Calculated properties

formula  symmetry  case  functional  result
Hg$_{2}$STe  P-4m2  uniaxial ε_[001] = +1.5%, ε$_{⊥}$ = 0  PBEsol0  calculated bandgap energy 0.6 eV
Nb$_{2}$CN  P-3m1  -  PET-OMat-S (machine-learned potential)  lowest ω$_{opt}$(Γ) (< 0 if imaginary) 167.6 cm⁻¹
marcasite iron ditelluride  Pnnm  -  DFT (PBEsol)  near-Fermi-level density of states (DOS, window half-width ≈ 0.2 eV) 0.113 states/eV per atom
Mo$_{2}$Ti$_{2}$CN  Imm2  +1.6% isotropic strain within the (100) plane  vdW-DF-C09  calculated bandgap energy 0.0 eV